crystal; space group; system; functional; remark; result
InMnVF6; P312; (11-20) slab, film 5.5 angstroms in thickness; r2SCAN; -; largest single-site spin moment (m_max) 4.296 μ_B
K2BC3N3; Fdd2; (010) surface, 13.3 Å film; HSE06; -; computed minimum direct band gap 3.190 eV
CdHgSeTe; Pmc2_1; (110) slab, film 7.7 angstroms in thickness; HSE06; -; ionization potential (IP) 5.78 eV
Cd7ZnSeTe7; R3m; -; HSEsol; -; "computed largest eigenvalue gap in the neighborhood of the Fermi level 1.114 eV; computed energy separation between the highest filled and lowest empty states 1.114 eV"
Ni7GaAs2; I4/mmm; -; r2SCAN+rVV10; -; average DOS within approximately ±0.2 eV of the Fermi level 0.436 states/eV per atom
LaRuSi2; P2_1/m; Ba atom occupying a La lattice site, site fraction 1/8; HSE06; -; average DOS within approximately ±0.4 eV of the Fermi level 0.309 states/eV per atom
Ca4Cu3Zn; Pmm2; neutral vacancy on the Zn sublattice, 32-atom cell, chemical potentials of the pure elements; r2SCAN; -; E_f 0.93 eV
BaRu4Sb12; Im-3; -; optPBE-vdW; -; average DOS within approximately ±0.4 eV of the Fermi level 0.629 states/eV per atom
TbB12; Fm-3m; -; PBEsol; doubtful: differences from other cells or methods may come from unequal k-meshes, smearings or other settings; spin polarization around the Fermi energy -81.76 %
VMo8; I4/mmm; neutral Mo vacancy (next to 8 Mo), 27-atom cell; HSE06; -; average DOS within approximately ±0.4 eV of the Fermi level 0.533 states/eV per atom
potassium azide (KN3); R-3m; -; SCAN+rVV10; -; reciprocal of the direction-averaged inverse hole effective mass 2.369 mₑ
LaNiCu11; P-1; neutral Ni-on-Cu antisite (next to 12 Cu, 1 La and 1 Ni), 26-atom cell, chemical potentials of the pure elements; r2SCAN; -; E_f 0.08 eV
MgNbGa2; P4/mmm; Cd atom occupying a Mg lattice site, site fraction 1/8; r2SCAN; -; substitution energy 0.58 eV
Sc5Au4In; P4/mmm; (101) slab, film 9.9 angstroms in thickness; HSE06; -; computed band gap Eg 0.00 eV
ScNiGa2; Cmcm; (010) slab, film 18.9 angstroms in thickness; r2SCAN; -; computed band gap Eg 0.00 eV
Y6PSe3S2; C2/m; -; BEEF-vdW; -; computed band gap Eg 0.00 eV
BaSrMgAs2; Cmc2_1; (110) slab, film 13.1 angstroms in thickness; LDA; doubtful: it includes the strain energy of another functional's geometry; γ_surf 0.93 J/m²
PdSnSe3; P2_1/m; free-standing 2D crystal, layer count 1; r2SCAN+D3(BJ); -; computed band gap Eg 0.00 eV
Cs2VCl4Br2; I4/mmm; Rb atom occupying a Cs lattice site, site fraction 1/8; r2SCAN; -; "cell length a 7.414 angstrom; unit-cell parameter c 10.36 angstrom; mean dopant-site bond length (CN = 12) 3.664 angstrom; volumetric strain based on volume per atom -0.383 %"
Fe3Ga2; R-3m; (10-11) slab, film 6.7 angstroms in thickness; HSE12; -; "average DOS within approximately ±0.2 eV of the Fermi level 0.193 states/eV per atom; spin polarization around the Fermi energy 0.61 %; largest single-site spin moment (m_max) 3.260 μ_B"
Y8CTe3S3; R-3m; neutral vacancy on the Te sublattice, 30-atom cell, chemical potentials of the pure elements; r2SCAN+SOC; doubtful: it includes the strain energy of another functional's geometry; E_f 3.71 eV
Ba2Cu3O5; Cmmm; (100) surface, 4.0 Å film; HSE06; -; average DOS within approximately ±0.2 eV of the Fermi level 0.373 states/eV per atom
Ti4Ir2Co4NiPtAl4; I-42m; -; r2SCAN; -; "crystallographic density Dx 9.102 g/cm³; nearest-neighbor distance averaged over all atoms 2.566 angstrom; cell length a 5.988 angstrom; unit-cell parameter c 11.94 angstrom; mean nearest-neighbour (NN) distance of platinum for a coordination number of 8 2.623 angstrom; mean nearest-neighbour (NN) distance of nickel for a coordination number of 8 2.553 angstrom"
K6CuSi2O8; P-1; F atom occupying an O lattice site (site 4 of 4), site fraction 1/16; r2SCAN; doubtful; computed largest eigenvalue gap in the neighborhood of the Fermi level 1.013 eV
Hf5TiN6; P-6m2; -; r2SCAN; -; "cell length a 3.112 angstrom; unit-cell parameter c 16.14 angstrom"
Sn2GeSi3N8; Cc; -; revPBE0; -; volume 12.7 Å^3/atom
ReSeTe; F-43m; (001) slab, film 15.3 angstroms in thickness; r2SCAN; -; γ_surf 0.56 J/m²
Mg3CuAl3Ge2; P-62m; (10-10) slab, film 17.4 angstroms in thickness; r2SCAN; -; E_vac − EF 3.91 eV
ordered Si2.5Sn1.5C; Cm; neutral Sn-on-Si antisite (next to 3 Si and 1 Sn), 30-atom cell, chemical potentials of the pure elements; PET-OMAD-S (machine-learned potential); -; E_f 0.39 eV
La2Ir4CuAs3; P-4m2; neutral As-on-Ir antisite (site 2 of 3), 40-atom cell, chemical potentials of the pure elements; N12; doubtful: it includes the strain energy of another functional's geometry; E_f 1.23 eV
LaRhIn2; Cmcm; (001) slab, film 15.8 angstroms in thickness; r2SCAN+SOC; -; average DOS within approximately ±0.2 eV of the Fermi level 0.522 states/eV per atom
tetragonal CeC2; I4/mmm; (110) surface, 15.7 Å film; r2SCAN; doubtful: the average over energy may be far from the value at the Fermi level itself, and can even change the other way; average DOS within approximately ±0.2 eV of the Fermi level 1.686 states/eV per atom